Formula & Case & Theory & Remark & d_Ni-H [Å] & Smallest bonded Ni–Ni distance [Å] & Longest Ni–Ni bond length [Å] \\
\hline
clean (111) surface of nickel & surface Ni atom (bonded to H and 9 Ni; level with the adsorbate-free surface's top heavy atom; one of 4 alike) beside the adsorbed product of the step H2 → H* + H* (H2 dissociates at a bond to H), adsorbate coverage of 1.20 per nm² & r²SCAN+rVV10 & the product may have lower forms & 1.71 & 2.43 & 2.47 \\